formula  space group  case  functional  remark  result
Ba2Pd4AuSb3  P-4m2  -  PBEsol  -  formation energy -0.75 eV per atom
Pt3S3TeSe2  Cm, No. 8  ε_biax = +1.6% in the (001) plane  WC  -  density of states within about 0.2 eV of the Fermi level 0.151 states/eV per atom
Mn2PbF6  P-31m, No. 162  (0001)-layered antiferromagnetic order  SCAN+rVV10  -  volume 15.1 Å³ per atom
Ag4Sr2Ba  Immm, No. 71  -  HSE06  -  volume 32.1 Å³ per atom
VMg2O3  Immm, No. 71  under uniaxial strain of -2% in the [010] direction  r2SCAN  -  magnetic moment 0.00 μB per atom
Sr3Sb2P  P-62m  -  r2SCAN  -  density 4.321 g/cm³; mean distance to the nearest neighbour 2.955 Å; lattice constant a 8.604 Å; lattice constant c 6.442 Å; mean distance from the Sr site to its 6 nearest neighbours 3.308 Å
Zr4O2SbS  P-6m2, No. 187  -  WC  -  calculated band gap 0.00 eV
FeCr4  I4/m, No. 87  -  BLYP  doubtful: it includes the strain energy of another functional's geometry  formation energy 0.15 eV per atom
Ni2RuSi4  R-3m, No. 166  -  SG4  -  density of states within about 0.2 eV of the Fermi level 0.462 states/eV per atom
AlGeTaO6  P42nm  +3% uniaxial strain along [001], other dimensions held  PBEsol  -  electron effective mass 0.69 electron masses
PtPdTm2Sb2  P-4m2, No. 115  -  HISS  -  largest spin moment on one atom 2.008 μB
Ga2NiRh3  P-3m1, No. 164  -  PBEsol  -  density of states within about 0.2 eV of the Fermi level 0.951 states/eV per atom; spin polarisation near the Fermi level -20.02 %; largest spin moment on one atom 0.418 μB
UNCl  P4/nmm, No. 129  -  OFR2  doubtful  density of states within about 0.2 eV of the Fermi level 1.000 states/eV per atom; spin polarisation near the Fermi level 99.99 %
Mo2W3  Fmmm, No. 69  under uniaxial strain of -1.5% in the [001] direction  r2SCAN  -  lattice constant a 3.176 Å; lattice constant b 4.515 Å; lattice constant c 22.00 Å; density 15.65 g/cm³; mean distance to the nearest neighbour 2.712 Å; shortest distance from W to its first shell of neighbours 2.710 Å
In3La  Pm-3m, No. 221  -  WC  without LO-TO splitting  highest zone-center phonon 139 cm⁻¹
CrZn3Se4  P-43m  spins alternating (111) planes  HSE06  -  calculated band gap 0.00 eV
GaNbTiC  P-6m2, No. 187  -  r2SCAN  -  volume 13.9 Å³ per atom
MoMnAs  P-43m  -0.75% uniaxial strain along [110]  HSE06  -  density of states within about 0.4 eV of the Fermi level 0.190 states/eV per atom; energy relative to the unstrained cell 0.522 meV/atom; uniaxial stress, positive in tension -1.553 GPa
Ni6Rh2Mn  C2/m, No. 12  -  HISS  -  calculated band gap 0.00 eV
MnTiTe4  C2/m, No. 12  ε_biax = -1.6% in the (100) plane  PBEsol+DMFT  -  largest lasting moment of a d shell in the paramagnet 3.325 μB; largest instantaneous moment of a d shell 3.521 μB
Ti5Co6Ta  Cmmm, No. 65  at p = 10 GPa  PBEsol  -  lattice constant a 4.087 Å; lattice constant b 12.28 Å; lattice constant c 5.861 Å; density 8.740 g/cm³; mean distance to the nearest neighbour 2.492 Å; shortest distance from Ti to its first shell of neighbours 2.483 Å
Hf2CAs  P63/mmc, No. 194  ε_biax = -1% in the (0001) plane  r2SCAN  -  calculated band gap 0.00 eV
ZrCaN2  P4/nmm, No. 129  -  HSE06  -  volume 16.0 Å³ per atom
ScNbCoSi2  C2/m  -  N12  -  formation energy -0.99 eV per atom
CCl4  C2/c, No. 15  -  PET-OMat-S+D3(BJ) (machine-learned potential)  -  volume 25.6 Å³ per atom
VTlBr6  F-43m, No. 216  -  GW (G0W0@r2SCAN)  -  calculated band gap 1.71 eV
W3Ta2  R-3m, No. 166  under uniaxial strain of -4.5% in the [0001] direction  r2SCAN-L  -  density of states within about 0.2 eV of the Fermi level 0.541 states/eV per atom; energy relative to the unstrained cell 34.70 meV/atom; uniaxial stress, positive in tension -16.31 GPa
Cd2Ag4SiGeS8  Pm, No. 6  ε_biax = -2% in the (001) plane  r2SCAN  -  calculated band gap 1.29 eV
Cu2Ag3Co  C2/m, No. 12  parallel spin alignment  PBEsol  -  magnetic moment 0.25 μB per atom
SbBS  R-3m, No. 166  -  HISS  -  density of states within about 0.2 eV of the Fermi level 0.099 states/eV per atom
YCsO2  P63/mmc  -  PBEsol  -  formation energy -2.54 eV per atom
Sn2PbSe3  Immm, No. 71  -  r2SCAN  -  density 6.745 g/cm³; mean distance to the nearest neighbour 3.008 Å; lattice constant a 4.289 Å; lattice constant b 6.072 Å; lattice constant c 12.88 Å; mean distance from the Se site to its 6 nearest neighbours 3.036 Å